According to r²SCAN, triclinic CrW3O12 (P1) has a bulk modulus B of 36.6 GPa.